Calculated properties

SrCaYRuO6 [No. 7], (11-3) surface; r2SCAN meta-GGA; surface energy: 1.31 J/m2
BaLa8Ir5 [No. 12]; r2SCAN meta-GGA; formation energy: -0.67 eV/atom
ErBiCl6 [No. 38], (101) surface; r²SCAN+rVV10; surface energy: 0.26 J/m2
LaMg3Ga2 [P6/mmm], (11-21) surface; r2SCAN meta-GGA; work function: 3.43 eV
TiNiZn3 [No. 129]; r²SCAN, for the best-conducting or the mean polarisation (remark: above a zero of ε1 at 0.95 eV that is too damped to count); energy of the lowest plasmon for the best-conducting or the mean polarisation: 14.16 eV
MgTi2O4 [No. 88]; r²SCAN+U; largest atomic moment: 0.69 μB; magnetisation: 0.00 T; lead of parallel spins over the best other order: -8 meV per magnetic atom
orthorhombic ZnSiN2 [No. 33]; BSE on r²SCAN; linear dichroism of the N K edge: 1.32 Mb; depth of the N K edge's first peak under the conduction band by the Bethe-Salpeter equation: -1.0 eV
Ca3Cu4Si4 [Immm]; r2SCAN meta-GGA; bulk modulus: 82 GPa
Lu2TiO5 [Cmcm]; r²SCAN+rVV10; density: 7.21 g/cm³; energy above competing phases: 79 meV/atom; cohesive energy: 7.22 eV/atom
spinel ZnV2O4, (310) surface; r2SCAN meta-GGA; surface energy: 1.67 J/m2
WSe2 [No. 160]; a thermal average over PBEsol's bands (fitted to HSE06's); holes' conductivity mass on HSE06's bands: 0.688 mₑ
AsTe3 [No. 166]; r²SCAN+rVV10, with independent particles; film's extinction coefficient k at 193 nm: 0.43; film's refractive index n at 193 nm: 1.66; thickness for an optical density of 3 at 193 nm: 247 nm